cubic V4N [Pm-3m]; PBEsol+DMFT; theoretical band gap: 0.0 eV